Calculated properties

Task: estimate the phonons alone in r2SCAN, at 300 K result for Sc3GaN [Pm-3m, No. 221] (spin-orbit: if heavy).
Answer: phonon contribution to the electrical resistivity at room temperature 22.03 uOhm cm and electron MFP at room temperature (r²SCAN, incl. SOC correction if any) 9.1 nm

Q: What does Boltzmann equation in PET-MAD, on a structure that the potential relaxed and DFT didn't give for HfW3O8 [P3m1, No. 156] (temperature: 300)?
A: The average κ_L at room temperature (MLIP, BTE) is 14.41 W/(m·K), the lattice thermal conductivity along the most conductive direction at room temperature from the Boltzmann transport equation with a machine-learned potential is 15.97 W/(m·K), the lowest principal lattice thermal conductivity (LTC) at room temperature from a phonon BTE calculation with a machine learning potential (MLP) is 11.30 W/(m·K), the lattice thermal conductivity anisotropy ratio κ_max/κ_min at room temperature (BTE, machine-learned potential) is 1.41, the average isotopically pure lattice thermal conductivity at room temperature (BTE, machine-learning potential) is 14.59 W/(m·K) and the mean relative phonon linewidth at room temperature (BTE, machine-learning potential) is 0.79 %.

Task: estimate the DFT-r2SCAN result for Lu2Th3Sn3B [P6_3/mcm, No. 193].
Answer: crystal density 9.79 g/cm³, formation energy with respect to competing phases 10 meV/atom, cohesive energy E_c 5.38 eV per atom and electronic density of states at the Fermi level N(E_F) 0.67 per eV per atom

Task: estimate the Meep, on r2SCAN+D4 result for Sb2Se [P-3m1, No. 164].
Answer: wire-grid polarizer extinction ratio at 193 nm 6.1 dB and TM transmittance of the wire-grid polarizer at 193 nm 21 %

Task: estimate the DFT-r2SCAN result for ZrNbAl6 [Fm-3m].
Answer: crystal density 4.40 g/cm³, formation energy with respect to competing phases 106 meV/atom, cohesive energy E_c 4.61 eV per atom and electronic density of states at the Fermi level N(E_F) 0.49 per eV per atom

Task: estimate the DFT-PBEsol result for Zr3B4C [R-3m, No. 166].
Answer: shear modulus G 220 GPa and elastic modulus (E) 509 GPa

Q: What does r2SCAN+U give for TaMoO4 [P2/c, No. 13] (temperature: 300) (remark: without scattering by spins)?
A: The maximum directional κ_L at room temperature from the r2SCAN+U phonon Boltzmann transport equation is 23.19 W/(m·K), the directionally averaged isotopically pure lattice thermal conductivity κ_lat at room temperature from the Boltzmann transport equation with r²SCAN+U is 18.15 W/(m·K), the a-axis lattice thermal conductivity κ_lat at room temperature (r2SCAN+U, phonon BTE) is 16.07 W/(m·K), the b-axis κ_L at room temperature from the phonon BTE with r2SCAN+U is 14.56 W/(m·K) and the κ_L along c at room temperature (r2SCAN+U, phonon BTE) is 23.15 W/(m·K).

Task: estimate the rev-vdW-DF2 result for ZrMoO5 [P4/nmm, No. 129].
Answer: atomic volume 14.5 Å³/atom